Simulation summary

When VWAsP [No. 31] is calculated with SevenNet-0 (machine-learned potential), the lowest zone-center optical phonon frequency (negative if imaginary) is 64.11 cm^-1.

We ran PBEsol on Pd5Zn4Al [P4/mmm] and found that its lowest zone-center optical phonon frequency (negative if imaginary) is 63.03 cm^-1.

We ran SevenNet-0 (machine-learned potential) on CaRhZn [No. 62] and found that its lowest zone-center optical phonon frequency (negative if imaginary) is 49.27 cm^-1.

When HfTa₂N [No. 129] is calculated with PBEsol, the lowest zone-center optical phonon frequency (negative if imaginary) is 71.67 cm^-1.

We ran PET-OMat-S (machine-learned potential) on Co8Pt3 [C2/m] and found that its lowest zone-center optical phonon frequency (negative if imaginary) is 75.70 cm^-1.

We ran PET-MAD-S 1.6 (machine-learned potential) on CuZn3Ga [Cmcm] and found that its lowest zone-center optical phonon frequency (negative if imaginary) is 54.60 cm^-1.

When Na2ZrTeO6 [R-3] is calculated with PBEsol, the lowest zone-center optical phonon frequency (negative if imaginary) is 74.86 cm^-1.

We ran PBEsol on Pt5Cu4 [I4/mmm] and found that its lowest zone-center optical phonon frequency (negative if imaginary) is 83.67 cm^-1.